pristine Cu(111), reaction Ru(EtCp)2 → Ru(EtCp)* + EtCp* (Ru(EtCp)2 = bis(ethylcyclopentadienyl)ruthenium) at a full inhibitor layer of CF3COOH (bound by CF3COOH → C2O2F3* + ½ H2; 6.1 per nm²), less one molecule per cell,, 1.48 nm² cell, gas at 10 Pa / transition-state theory on r²SCAN+rVV10 (remark: not checked against measurements; a surface atom is drawn up, over an unknown barrier; from a constrained structure, not a true saddle; the adsorbed precursor is ionized, so this holds only at about one per cell; the inhibitors move aside, over an unknown barrier; with estimated vibrations) / log10 of the pre-exponential factor for the reaction from the adsorbed state in s⁻¹ at 250 °C: 13.9 / log10 of the first-order rate constant for reaction of the adsorbed species, in s⁻¹, at 250 °C: -29.5
the gas-phase ligand exchange RhH(CO)4 + Al(CH3)3 → Rh(CH3)(CO)4 + AlH(CH3)2 / PW6B95-D3(BJ)//ωB97X-D3(BJ) (remark: not checked against measurements) / reaction enthalpy ΔHr (298 K): 72.9 kJ/mol
vapor-phase ligand metathesis of HfI₄ with AlH₃ giving HfHI₃ and AlH₂I / ωB97X-D3(BJ) / length of the reacting Hf–I bond in the first reactant: 2.64 Å / Mayer bond order of the reacting Hf-I bond in the first reactant: 1.26 / Hirshfeld atomic charge on hafnium in reactant 1: 0.39 e / r(Al-H) for the reacting bond of reactant 2: 1.59 Å / Al-H Mayer BO (reacting bond, reactant 2): 0.95 / q_Hirshfeld(Al) in reactant 2: 0.49 e
ligand-dissociation step Ir(cyclo[C(CHCH₃)CHCHCHCH])* ⟶ Ir* + cyclo[C(CHCH₃)CHCHCHCH]* at the Ir(211) surface / rev-vdW-DF2 (remark: the saddle has no imaginary mode on a rigid slab) / Ir–C distance in the transition state, breaking bond: 2.73 Å / net Bader charge of the adsorbate at the transition state: -0.25 e / ZPE correction to the forward barrier: -0.03 eV